Calculations on SnSeO5 (space group C2/c) with DFT (PBEsol) yield a Hill shear modulus of 26.72 GPa, an isotropic Young's modulus in the Voigt–Reuss–Hill (VRH) scheme of 68.98 GPa, a highest Gamma-point phonon wavenumber of the calculated cell of 878.3 1/cm, a VRH Poisson's ratio of 0.291, a longitudinal sound speed in the polycrystalline material of 4.453 km s⁻¹ and a vt (polycrystal) of 2.419 km s⁻¹.

With MACE-MPA-0 (machine-learned potential), we obtain for yttrium copper oxide (Y2Cu2O5) (space group C2/m) a Hill shear modulus of 52.23 GPa, an isotropic Young's modulus in the Voigt–Reuss–Hill (VRH) scheme of 138.4 GPa, a VRH Poisson's ratio of 0.325, a longitudinal sound speed in the polycrystalline material of 5.982 km s⁻¹, a vt (polycrystal) of 3.048 km s⁻¹ and a θD from elastic constants of 436.6 K.

With PET-OMat-S (machine-learned potential), we obtain for Ag3Al5 (space group P4/mmm) a Hill shear modulus of 23.26 GPa, an isotropic Young's modulus in the Voigt–Reuss–Hill (VRH) scheme of 63.71 GPa, a C11 of 119.6 GPa, a C12 of 57.49 GPa, a C13 of 65.89 GPa and a C33 of 115.0 GPa.

Calculations on Bi4STeSe4 (space group Cm) with PET-MAD-S 1.6+D3(BJ) (machine-learned potential) yield a Hill shear modulus of 18.50 GPa, an isotropic Young's modulus in the Voigt–Reuss–Hill (VRH) scheme of 47.01 GPa, a highest Gamma-point phonon wavenumber of the calculated cell of 222.8 1/cm, a formation energy referenced to the Cm phases of Bi4STe5 and Bi4SSe5 of -6.298 meV per atom and a VRH Poisson's ratio of 0.270.

With DFT (r2SCAN), we obtain for the Ti-Rh-Co-Ir compound Ti3RhCo2Ir6 (space group P2/m) a Hill shear modulus of 160.7 GPa, an isotropic Young's modulus in the Voigt–Reuss–Hill (VRH) scheme of 407.3 GPa, a formation energy referenced to the P2/m phases of Ti3RhCo8 and Ti3RhIr8 of 11.10 meV per atom, a VRH Poisson's ratio of 0.267, a longitudinal sound speed in the polycrystalline material of 5.725 km s⁻¹ and a vt (polycrystal) of 3.226 km s⁻¹.

With hybrid DFT (HSE06), we obtain for calcium gold phosphide (Ca2AuP) (space group Cm) a Hill shear modulus of 18.04 GPa, an isotropic Young's modulus in the Voigt–Reuss–Hill (VRH) scheme of 46.56 GPa, a VRH Poisson's ratio of 0.290, a longitudinal sound speed in the polycrystalline material of 3.628 km s⁻¹, a vt (polycrystal) of 1.972 km s⁻¹ and a θD from elastic constants of 216.8 K.

Calculations on barium strontium zirconium oxide (BaSr5ZrO8) (space group Immm) with SevenNet-l3i5 (machine-learned potential) yield a Hill shear modulus of 49.50 GPa, an isotropic Young's modulus in the Voigt–Reuss–Hill (VRH) scheme of 124.2 GPa, a highest Gamma-point phonon wavenumber of the calculated cell of 534.8 1/cm, a formation energy referenced to the Fm-3m phases of Sr6ZrO8 and Ba6ZrO8 of 16.57 meV per atom, a VRH Poisson's ratio of 0.254 and a longitudinal sound speed in the polycrystalline material of 5.619 km s⁻¹.

Calculations on Na3FeSiCO7 (space group P21/m) with PET-OMat-S+D3(BJ) (machine-learned potential) (remark: not the ground state) yield a Hill shear modulus of 26.76 GPa, an isotropic Young's modulus in the Voigt–Reuss–Hill (VRH) scheme of 71.71 GPa, a VRH Poisson's ratio of 0.340, a longitudinal sound speed in the polycrystalline material of 6.040 km s⁻¹, a vt (polycrystal) of 2.974 km s⁻¹ and a θD from elastic constants of 438.0 K.

Calculations on the Mg-La-Al compound MgLa3Al (space group Cmcm) with PET-OMat-S (machine-learned potential) yield a Hill shear modulus of 19.10 GPa, an isotropic Young's modulus in the Voigt–Reuss–Hill (VRH) scheme of 48.10 GPa, a VRH Poisson's ratio of 0.259, a longitudinal sound speed in the polycrystalline material of 3.423 km s⁻¹, a vt (polycrystal) of 1.952 km s⁻¹ and a θD from elastic constants of 205.6 K.

With PET-OMat-S+D3(BJ) (machine-learned potential), we obtain for MgHgZn2TeSe3 (space group Cm) a Hill shear modulus of 18.73 GPa, an isotropic Young's modulus in the Voigt–Reuss–Hill (VRH) scheme of 50.05 GPa, a highest Gamma-point phonon wavenumber of the calculated cell of 306.0 1/cm, a formation energy referenced to the I-42m phases of MgHgZn2Se4 and MgHgZn2Te4 of 7.518 meV per atom, a VRH Poisson's ratio of 0.337 and a longitudinal sound speed in the polycrystalline material of 3.665 km s⁻¹.

With PET-OMat-S (machine-learned potential), we obtain for nickel oxide (Ni5O8) (space group C2/m) (remark: not the ground state) a Hill shear modulus of 71.96 GPa, an isotropic Young's modulus in the Voigt–Reuss–Hill (VRH) scheme of 177.7 GPa, a VRH Poisson's ratio of 0.235, a longitudinal sound speed in the polycrystalline material of 6.145 km s⁻¹, a vt (polycrystal) of 3.619 km s⁻¹ and a θD from elastic constants of 558.0 K.

Calculations on the Sr-Ni-Pt compound Sr6NiPt (space group P312) with DFT (PBEsol) yield a Hill shear modulus of 12.26 GPa, an isotropic Young's modulus in the Voigt–Reuss–Hill (VRH) scheme of 30.68 GPa, a highest Gamma-point phonon wavenumber of the calculated cell of 139.1 1/cm, a formation energy referenced to the P6322 phases of Sr3Pt and Sr3Ni of 0.657 meV per atom, a VRH Poisson's ratio of 0.251 and a longitudinal sound speed in the polycrystalline material of 3.004 km s⁻¹.